Calculated properties

gaseous Al(C5Me5)Me2 (name: dimethyl(pentamethylcyclopentadienyl)aluminium) was studied in ωB97M-V//ωB97X-D3(BJ) (remark: the ion is at best metastable), where its RMS orbital radius r_rms of the additional electron in the rearranged negative ion equals 2.5 Å.